We ran GGA-PBEsol on Ga₃Co₂Mn [P4/mmm] and found that its transverse speed of sound in a polycrystal is 2.975 km/s and its elastic Debye temperature is 433.9 K.
When Ga₅Mn₂Ti [I4/mmm] is calculated with GGA-PBEsol, the transverse speed of sound in a polycrystal is 3.228 km/s and the elastic Debye temperature is 443.7 K.
We ran GGA-PBEsol on Hg₄Au₃AgS₄ [P1̄] and found that its transverse speed of sound in a polycrystal is 0.746 km/s and its elastic Debye temperature is 87.98 K.
When Sc₂LuMg₃N₃O₃ [C2/m] is calculated with SevenNet-l3i5 (machine-learned potential), the transverse speed of sound in a polycrystal is 4.629 km/s and the elastic Debye temperature is 682.2 K.
When AgCu₃Zn₄ [R3̄m] is calculated with SevenNet-0 (machine-learned potential), the transverse speed of sound in a polycrystal is 1.401 km/s and the elastic Debye temperature is 196.5 K.
When HfZrTiPd2Ni2As4 [Pm] is calculated with PET-OMat-S (machine-learned potential), the transverse speed of sound in a polycrystal is 2.565 km/s and the elastic Debye temperature is 333.4 K.
We ran SevenNet-l3i5 (machine-learned potential) on ordered Hf₂.₅Zr₀.₅C₂N [C2/m] and found that its transverse speed of sound in a polycrystal is 3.470 km/s and its elastic Debye temperature is 495.2 K.
When IrNi₂V₃ [C2/m] is calculated with SevenNet-0 (machine-learned potential), the transverse speed of sound in a polycrystal is 2.180 km/s and the elastic Debye temperature is 314.8 K.
We ran MACE-MPA-0 (machine-learned potential) on In₂ScLu₅O [I4mm] and found that its transverse speed of sound in a polycrystal is 1.968 km/s and its elastic Debye temperature is 228.3 K.
When NaHClBr [Cm] is calculated with GGA-PBEsol, the transverse speed of sound in a polycrystal is 1.097 km/s and the elastic Debye temperature is 126.2 K.
When Pb₇MgSeS₇ [Cm] is calculated with PET-OMAD-S (machine-learned potential), the transverse speed of sound in a polycrystal is 1.854 km/s and the elastic Debye temperature is 210.3 K.
We ran SevenNet-0 (machine-learned potential) on AlScBi₂O₆ [R3] and found that its transverse speed of sound in a polycrystal is 2.562 km/s and its elastic Debye temperature is 365.0 K.
When Hg₄Au₃AgSe₂S₂ [P1] is calculated with PET-MAD-S 1.6 (machine-learned potential) (remark: doubtful: it relaxed to a cell whose proportions differ from the given one's by over 8%), the transverse speed of sound in a polycrystal is 0.705 km/s and the elastic Debye temperature is 80.60 K.
We ran r²SCAN on Mn₃V₆TiZr₂ [Immm] and found that its transverse speed of sound in a polycrystal is 2.501 km/s and its elastic Debye temperature is 347.5 K.
When ordered SrNiSn₀.₅Si₀.₂₅Ge₁.₂₅ [Cm] is calculated with SevenNet-0 (machine-learned potential), the transverse speed of sound in a polycrystal is 1.779 km/s and the elastic Debye temperature is 215.7 K.
We ran GGA-PBEsol on Rb₂GeClI₃ [Immm] and found that its transverse speed of sound in a polycrystal is 1.285 km/s and its elastic Debye temperature is 126.3 K.
When Ni₃Co₃Cr₂ [Fmmm] is calculated with MEAM (force field), the transverse speed of sound in a polycrystal is 3.017 km/s and the elastic Debye temperature is 451.5 K.
We ran GGA-PBEsol on BiMg₂KRbSb [Imm2] and found that its transverse speed of sound in a polycrystal is 1.778 km/s and its elastic Debye temperature is 182.6 K.
When Ni₂PtRh₂Co₃ [Cm] is calculated with PET-OMat-S (machine-learned potential), the transverse speed of sound in a polycrystal is 2.834 km/s and the elastic Debye temperature is 404.5 K.
When Al₈Cu₂Ag₃Ni [Pm] is calculated with EAM (force field) (remark: doubtful: it relaxed to a cell whose proportions differ from the given one's by over 8%), the transverse speed of sound in a polycrystal is 2.544 km/s and the elastic Debye temperature is 340.1 K.
We ran EAM (force field) on Cu₆Pt₅Ni₃Co₂ [P1] and found that its transverse speed of sound in a polycrystal is 1.909 km/s and its elastic Debye temperature is 278.6 K.
We ran MACE-MPA-0 (machine-learned potential) on BaPbSrCaTe4 [P2/m] and found that its transverse speed of sound in a polycrystal is 1.966 km/s and its elastic Debye temperature is 193.9 K.
We ran GGA-PBEsol on Ru₃MnV₂ [P4/mmm] (remark: not the ground state) and found that its transverse speed of sound in a polycrystal is 3.313 km/s and its elastic Debye temperature is 467.3 K.
We ran HSE on SnHgLa₄Ag₂ [Pmmm] and found that its transverse speed of sound in a polycrystal is 1.625 km/s and its elastic Debye temperature is 175.8 K.
When ordered MoAs₀.₅P₀.₅ [Pmc2₁] is calculated with r²SCAN, the transverse speed of sound in a polycrystal is 3.538 km/s and the elastic Debye temperature is 470.9 K.
We ran rigid-ion Morse (force field) on ordered Mg₂Si₀.₂₅Ge₀.₇₅O₄ [Pm] and found that its transverse speed of sound in a polycrystal is 3.690 km/s and its elastic Debye temperature is 551.8 K.
We ran MACE-MPA-0 (machine-learned potential) on ordered Hf₀.₅Zr₀.₂₅Ti₀.₂₅Ir₂Zn [Imm2] and found that its transverse speed of sound in a polycrystal is 1.582 km/s and its elastic Debye temperature is 214.4 K.
When AuCo₈ [I4/mmm] is calculated with r²SCAN, the transverse speed of sound in a polycrystal is 2.906 km/s and the elastic Debye temperature is 427.5 K.
When MgCa₄SrO₆ [C2/m] is calculated with rigid-ion Morse (force field), the transverse speed of sound in a polycrystal is 4.050 km/s and the elastic Debye temperature is 563.3 K.
We ran GGA-PBEsol on Ga₄CuCo₅ [P4/mmm] and found that its transverse speed of sound in a polycrystal is 3.076 km/s and its elastic Debye temperature is 456.2 K.
We ran PET-OMat-S (machine-learned potential) on Mo₂TiSi₂Ge₄ [C2] and found that its transverse speed of sound in a polycrystal is 3.874 km/s and its elastic Debye temperature is 518.0 K.
When Zr6Bi2SbO6 [Fmmm] is calculated with MACE-MPA-0 (machine-learned potential), the transverse speed of sound in a polycrystal is 2.350 km/s and the elastic Debye temperature is 309.0 K.